DFT results

Calculations on an ultrathin sheet of InCl with PBE yield a conduction band minimum below the vacuum level of 2.47 eV.

With PBE+D3(BJ), we obtain for Pb(Ga) (site 2 of 4) in ordered GaSe0.75S0.25 [P3m1, no. 156] (site fraction 1/16) a substitution energy E_sub of 1.86 eV.

With PBE, we obtain for the (11-20) facet of 1H-CaAlSi [P-6m2, no. 187] (film 10.5 angstroms in thickness) an average DOS within approximately ±0.2 eV of the Fermi level of 0.467 states/eV per atom.

With HSE06@PBE, we obtain for a sheet of YBiTe3 [R3m] (2 layers) a computed min. direct gap of 0.863 eV.